Compound & Space group & System & Theory & Remark & Result & experiment \\
\hline
cadmium-doped InAs containing 47 mol% GaAs, with a dopant concentration of 10^18.55 cm⁻³, after growth in 10^−1 bar of hydrogen at 800 °C and anion share 0.2 followed by annealing at 400 °C & - & - & HSE (33% exact exchange) with PBEsol spin-orbit shift & - & acceptor ionization energy EA 0.0262 eV & - \\
orthorhombic hafnium tin oxide (HfSnO4) & Cmmm & - & r²SCAN+rVV10 & - & V/N 12.3 A^3/atom & - \\
orthorhombic sodium gallium aluminum fluoride (NaGaAlF7) & Imma & - & DFT (r2SCAN) & - & theoretical density 3.34 g cm⁻³; formation energy with respect to competing phases 17 meV per atom; crystal binding energy relative to isolated atoms 4.68 eV atom⁻¹ & - \\
tetragonal Hf2N2Te & I4/mmm & - & hybrid DFT (HSE06) & - & computed bandgap energy 0.17 eV & - \\
trigonal cadmium bromide (Cd3Br2) & P-3m1 & - & r²SCAN+rVV10 & - & theoretical density 5.31 g cm⁻³; formation energy with respect to competing phases 207 meV per atom; crystal binding energy relative to isolated atoms 1.80 eV atom⁻¹ & - \\
alpha-TiNBr & Pmmn & - & r²SCAN+D4 & - & formation energy from the elements -1.65 eV atom⁻¹ & - \\
rock-salt ThAs & - & - & DFT (PBE) & - & theoretical density 9.39 g cm⁻³; crystal binding energy relative to isolated atoms 6.02 eV atom⁻¹; total DOS at the Fermi energy 0.70 per eV per atom & - \\
CsCl-type ScPt & - & - & DFT (PBE) & - & computed bandgap energy 0.00 eV & band gap = 0 eV (CsCl type, a metal, no gap) \\
In4AsP2Sb system at a strain level of −2 percent & - & - & golden rule with model ε(q) on k·p from HSE with spin-orbit coupling, exact exchange interpolated by composition & - & log10 of the direct eeh Auger coefficient -28.09 cm⁶/s; log10(direct Auger coefficient Cp) -27.74 cm⁶/s & - \\
argutite (GeO2) & - & (100) surface plane & r²SCAN+rVV10 & - & surface energy σ 1.46 J m⁻² & - \\
trigonal magnesium cadmium fluoride (Mg2CdF6) & P-31m & - & DFT (r2SCAN) & - & V/N 12.2 A^3/atom & - \\
inverse perovskite Ba3SiO & - & - & DFT (r2SCAN) & - & formation energy from the elements -1.40 eV atom⁻¹ & - \\
trigonal cadmium bromide (Cd2Br3) & P-3m1 & (0001) surface plane & r²SCAN+rVV10 & perhaps lowered by a distortion & surface energy σ 0.10 J m⁻² & - \\
ScAlCO & P63mc & (10-10) surface & DD-RSH-CAM, with the vacuum from r²SCAN+rVV10 & - & DD-RSH-CAM ionization potential 4.48 eV; E_vac − E_CBM (DD-RSH-CAM) 1.99 eV & - \\
tetragonal Y3Co4Ge2Si2 & I4/mmm & - & DFT (r2SCAN) & - & magnetic moment 0.05 μ_B/atom & - \\
ZnTe doped to 10^20.7 cm⁻³ with lithium, grown at 1000 °C in 10^−1 bar of hydrogen with the anion chemical potential a fraction 1 of the way from the anion-poor to the anion-rich limit, and subsequently annealed at 500 °C & - & - & VASP (PBEsol) & - & log10 of the hole concentration in cm⁻³ 20.37; acceptor ionization energy EA 0.0447 eV; log10(compensating charge concentration [cm^-3]) 19.46; dopant supersaturation -0.0773 eV & - \\